Simulation summary

[PBEsol ΔSCF on r2SCAN+rVV10 geometries] pristine nickel (111) substrate, C atom (in CO; bonded to O, and to 3 Ni of the surface) of reacted Mo(CO)6 (split into C5MoO5 (on Ni) and CO (on Ni)), coverage 1.20 per nm² (remark: not checked against measurements; other products may be lower): C 1s core-level shift (work function of the adsorbate-free surface added) with respect to C bound to O and Mo in gaseous molybdenum hexacarbonyl = -2.66 eV
[GGA-PBEsol] Ru(0001), with a quarter layer of O in hcp hollows (2×2), band of the antisymmetric C-H stretch of CH3 bonded to N (the higher in wavenumber of 2 such; 9 modes per cell) at the reacting site after the step Ti(NMe2)4 → Ti(NMe2)3* + NMe2*, 1.0 nm² cell (remark: not checked against measurements; the product may have lower forms): per-cell infrared absorption intensity for light polarized normal to the surface = 11 km/mol
[rev-vdW-DF2] the reaction (CH3)3CNH2* → CH3C(CH2)(CH3)NH2* + H* on Rh(111) precovered with 2.5 Me-amd per nm², 1.57 nm² cell, Me-amd: N,N'-dimethylacetamidinate (remark: this method missed its lab check on clean surfaces' barriers; any barrier to entering the layer is left out): transition-state energy relative to the gas-phase reactant = -0.35 eV
[HSE06 ΔSCF on r2SCAN geometries] baddeleyite-type hafnium(IV) oxide, Sc–Ta complex (ScHf–TaHf), charge 0, atom: Ta with 7 O at 1.93 to 2.22 Å, part of the defect (remark: such values missed their lab check, which had only other elements; the frozen core may make Ta's shifts 10 to 20% too large): Ta 4f core-level shift with respect to Ta_Hf in the +1 charge state = -0.29 eV
[r2SCAN ΔSCF] amorphous Ga2O3, Ga atom (with a share of the trapped electrons; neighbours O at 1.89, 1.95 and 2.00 Å; nearest metal Ga at 2.48 Å; 1.83 Å from the defect) at an O vacancy holding one H (charge -1; as H on metal; the missing O was bonded to 3 Ga; nearest metals Ga at 1.5 Å, Ga at 1.8 Å, Ga at 2.2 Å, Ga at 3.3 Å and Ga at 3.4 Å) (remark: not checked against measurements; a learned potential made the glass; metals trap two of the electrons; without the cell's charged background, about 0.2 eV higher per unit of positive charge): ΔE_B(Ga 2p) with respect to the pristine-film Ga average = -0.68 eV
[HSE] V_O with NH added near the HfO2/Si(001) interface, 0.3 Å into the amorphous HfO2 from interface 1, the upper (001) face of Si against HfO2 (remark: one site in one model; the passivant doesn't stay bonded at the defect; its depth differs with its charge): net magnetic moment (spin only) in charge state +2 = 0.00 Bohr magnetons
[HSE] SiO2 on 4H-SiC(0001) and (000-1), added As atom (bonded to 3 O at 1.75 to 1.83 Å; 4.7 Å into the amorphous SiO2 from the interface at the Si face (0001) of 4H-SiC) at a Si dangling bond (backed by three O) with As in place of the Si (charge 0; 4.7 Å into the amorphous SiO2 from the interface at the Si face (0001) of 4H-SiC) in a stack (remark: one small model of the interface): q_As (IAO, ground state) = 1.33 e
[detailed balance with unit sticking on rev-vdW-DF2] H2O* on Al-terminated NiAl(100) (remark: this method missed its lab check on binding energies): log10 of the desorption rate constant in s⁻¹ at 200 °C = 6.7, log10 of the desorption rate constant in s⁻¹ at 300 °C = 8.2, log10 of the desorption rate constant in s⁻¹ at 400 °C = 9.2
[HSE06-D3(BJ)//r2SCAN+rVV10] clean GaAs(001) beta2(2x4), neutral B atom on Ga's site, 2.55 nm² cell (remark: r2SCAN+rVV10 missed its lab check): layer-6-to-layer-2 fourfold-site segregation energy, negative if favourable = 0.16 eV, sixth-to-second-layer segregation energy for the threefold site, negative if favorable = -0.05 eV, fourth-layer segregation energy, referenced to the sixth layer, negative if favourable = -0.09 eV
[harmonic transition-state theory on rev-vdW-DF2] reaction Ir(MeCp)(cod)* → Ir(cod)* + (MeCp)* on Ir(111) precovered with 1.2 (MeCp) per nm², 1.61 nm² cell, cod: 1,5-cyclooctadiene (remark: this method missed its lab check on clean surfaces' barriers; the path may rise further; only an estimate, as no saddle converged; may be too fast, as any rise to the separated fragments isn't counted): 200 °C forward rate constant, log10(k/s⁻¹) = -0.3, 300 °C forward rate constant, log10(k/s⁻¹) = 1.9, 400 °C forward rate constant, log10(k/s⁻¹) = 3.5
[PBEsol on HSE06 geometries] zircon-type hafnium(IV) silicate, La–Ti complex (LaHf–TiHf), charge +1, spin 1, about C1 symmetry, nucleus: Si with 4 O at 1.60 to 1.64 Å, 1.64 Å from the atom with the most spin (remark: the isotropic part lacks core polarization): Fermi-contact hyperfine coupling a for silicon-29 = 10.4 MHz, anisotropic HF interaction constant b for ²⁹Si (defined by A∥ = a + 2b) = -0.46 MHz
[LAK on r2SCAN geometries] Ga-Zn-O in the amorphous phase (Ga:Zn at. ratio 1:2), O atom (bonded to 2 Ga and 2 Zn; 2.49 Å from the defect) at an O vacancy holding one H (charge -1; as H on metal; the missing O was bonded to 1 Ga and 3 Zn; nearest metals Ga at 1.7 Å, Zn at 1.9 Å, Zn at 2.1 Å, Zn at 2.3 Å and Ga at 3.5 Å) (remark: such values missed their lab check; a learned potential made the glass; metals trap two of the electrons, and in HSE06 such forms are almost never as stable as charge +1; the sign means little, as η is near 1): nuclear quadrupole coupling constant C_Q of ¹⁷O = -2.04 MHz
[DD-RSH-CAM] Ge4SeS3 [P-1], Br on Se's site, an ordered alloy (remark: a further charge may be stable; this method missed its lab check): most positive stable charge = 1 e, lowest stable charge state = 0.00 e
[r²SCAN] amorphous In-Ga-Zn oxide (In:Ga:Zn = 1:1:4), O atom (bonded to 1 Ga and 2 Zn; 3.63 Å from the defect) at an O vacancy holding one H (charge -1; as H on metal; the missing O was bonded to 1 Ga and 2 Zn; nearest metals Zn at 1.4 Å, Ga at 1.8 Å, Zn at 2.0 Å, Zn at 3.4 Å and In at 3.6 Å) (remark: such values missed their lab check; a learned potential made the glass; it may ionize in a larger cell; metals trap two of the electrons, and in HSE06 such forms are almost never as stable as charge +1): nuclear quadrupole coupling constant C_Q of ¹⁷O = 4.01 MHz, asymmetry parameter of the nuclear quadrupole interaction = 0.51
[r²SCAN] Cu [Fm-3m], ordered alloy with Se on 1 of 16 Cu sites, neutral Cu15Se cell of symmetry Im-3m (remark: good to about 1 Å³): volume change per Se atom relative to the pure host = 7.8 Å³
[ωB97M-V//ωB97X-D3(BJ)] product-side complex on the gas-phase ligand-exchange pathway from Al(CH3)2Cl + TiCl4 to Al(CH3)Cl2 + Ti(CH3)Cl3, singlet (remark: not checked against measurements): relative enthalpy at 298 K (vs. separated reactants) = -74.7 kJ/mol
[LAK on r2SCAN geometries] non-crystalline In–Ga–Zn oxide with [In]:[Ga]:[Zn] = 1:4:1, O atom (bonded to 1 In and 2 Ga; 2.64 Å from the defect) at interstitial H (charge +1; as a hydroxyl; nearest metals Zn at 2.4 Å, Ga at 2.5 Å, Ga at 2.5 Å, In at 2.7 Å and In at 2.8 Å) (remark: such values missed their lab check; a learned potential made the glass): nuclear quadrupole coupling constant C_Q of ¹⁷O = 5.15 MHz
[r2SCAN+rVV10 with HSE06 band edges] MgZnSe2 [P-4m2], P on Se's site, an ordered alloy (remark: the host's gap may be too narrow; this method missed its lab check): (0/-) thermodynamic transition level above the valence band edge = 1.06 eV, (0/-) thermodynamic transition level below the conduction band edge = 1.88 eV
[r2SCAN on HSE06 geometries] alpha-aluminum(III) oxide [R-3c, #167], La–Cu complex (La_{Al}–Cu_{i}), charge +3, spin 1, about C1 symmetry, nucleus: O with 1 Cu at 1.91 Å and 4 Al at 1.95 to 2.11 Å, 1.91 Å from the atom with the most spin (remark: in a test radical the isotropic part was over 25% off the all-electron value): isotropic ¹⁷O hyperfine constant A_iso = -22.4 MHz, uniaxial hyperfine constant b of the oxygen-17 nucleus (A∥ = a + 2b) = -15.7 MHz
[rev-vdW-DF2//r2SCAN+rVV10] initially bare W(110), after adsorbing 7.1 I per nm², removal of one surface atom as WI(g), 0.85 nm² cell (remark: not checked against measurements; an upper bound): ΔE_removal at the most favorable site found, with any ligands drawn from the surface = 9.69 eV
[ωB97M-V/SMD//B3LYP-D4] the aqueous cleavage of the Si-O bond of Si(OH)3-OB(OH)3⁻ (a cluster model of borosilicate glass) by HF with HCl, 3 further explicit waters, etchant at 1 mol/L, its parts already together, associative path (remark: this method missed its lab check): Gibbs free energy barrier at 25 °C (largest rise from the reactants or any preceding minimum) = 40.1 kJ/mol, lg(k/s⁻¹) per bond from Eyring theory at 25 °C and c(preassociated etchant) = 1 mol/L = 5.8
[r²SCAN] H-decorated V_Ga near the Al2O3/GaN(0001) interface, 3.4 Å into the GaN from interface 1, the Ga face, (0001), of GaN against Al2O3 (remark: one site in one model; the defect moves or rebonds away from this site; includes a wider rearrangement of the stack; not checked against measurements): passivation reaction energy relative to H2 molecules, with the Fermi level at GaN midgap (negative if exothermic) = -2.31 eV
[ωB97X-D3(BJ)] the gas-phase abstraction Cu(P(CH3)3)Cp + NH2 → Cu(P(CH2)(CH3)2)Cp + NH3: entropy of reaction at 298 K and 1 bar = 13.0 J/(mol K), ΔZPE of reaction = 3.0 kJ/mol
[optB88-vdW//rev-vdW-DF2] reaction H2* → 2 H* on Al/Rh-terminated RhAl(110) precovered with 15.8 Al per nm², 1.01 nm² cell (remark: the same calculation in rev-vdW-DF2 missed its lab check on clean surfaces' barriers; the surface itself rearranges): forward activation barrier from the adsorbed reactant = 0.89 eV, reverse barrier height, E_b,rev, from products at infinite separation on the surface = 1.27 eV, transition-state energy relative to the gas-phase reactant = 0.82 eV
[rev-vdW-DF2] dissociation of adsorbed PH into adsorbed H and P on Co/Si-terminated CoSi2(110) (remark: not checked against measurements): ΔE_r (each adsorbed species calculated separately) = -0.41 eV
[rev-vdW-DF2] Ir_Si defect 4.2 Å beneath the Si-terminated MnP-type RhSi(011) surface, axes b < a < c (remark: this method missed its lab check on pure metals): reaction energy ΔE for host + Ir(s) → Ir-substituted host + Si(s) = 3.72 eV
[r2SCAN + T-matrix and Boltzmann transport] zinc-blende GeSi [F-43m], Co on Si's site, ordered model, neutral, 1 unpaired electron, 1e20 defects/cm³ (remark: this method missed its lab check; leaves out scattering by the defect's spin or reorientation; rough, as its electronic state depends on the k-points; the real, disordered material conducts heat much less well): k_L (T = 200 K) = 39.2 W m⁻¹ K⁻¹, k_L (T = 400 K) = 25.7 W m⁻¹ K⁻¹, k_L (T = 600 K) = 20.5 W m⁻¹ K⁻¹
[r²SCAN] •N≡Ga3 dangling bond with an added F, near the interface of SiO2 on polar-face GaN, 1.1 Å into the GaN from interface 2, the N face, (000-1), of GaN against SiO2 (remark: one site in one model; the site was built around H, so may be tight; a lower structure may be missing; the passivant doesn't stay bonded at the defect; the defect moves or rebonds away from this site; not checked against measurements): binding energy E_b referenced to an isolated F atom, positive for a bound state, with the defect charge unchanged at -1 = 2.38 eV, energy released on binding a free F atom with the Fermi level in the middle of the GaN band gap = 2.24 eV, binding energy relative to an isolated F atom with the Fermi level at the conduction band minimum of GaN (positive = bound) = 2.95 eV
[optB86b-vdW on r2SCAN geometries] Al3Sc (scandium trialuminide) [Pm-3m, #221], vacancy-assisted Cd migration, on Al's site, paired with a vacancy of Al (remark: not checked against measurements): solute–vacancy binding energy (positive = attractive) = 0.01 eV
[dielectric-dependent range-separated hybrid r2SCAN] Cl-substitutional P in freestanding ML BiOCl (remark: a shallow level, mostly set by the cell's size; depends on the cell's size; one charge is never the lowest in HSE06 (negative U); such values missed their lab check): (2+/+) thermodynamic transition level above the valence band edge = 4.10 eV, (2+/+) thermodynamic transition level below the conduction band edge = 0.84 eV, position of the +2/+1 defect transition level relative to E_vac = -4.71 eV
[GGA-PBEsol] 5-atom Fe cluster on the β-Si3N4(10-10) surface with NH2 and NH groups at 4.5 and 4.5 per nm², respectively, unreacted with the surface (remark: the same calculation in r2SCAN+rVV10 missed its lab check; may include a change of the surface itself; the flat form isn't level): total energy difference, heaped or upright configuration minus flat-lying configuration = -2.13 eV
[optB86b-vdW on r2SCAN geometries] MoN (molybdenum mononitride) [Pnma, #62], Na interstitial (Na_{i}) (remark: not checked against measurements; the perfect host can distort, which makes this less sure; it pushes an atom of Mo off its site): heat of solution of Na from bulk sodium = 8.08 eV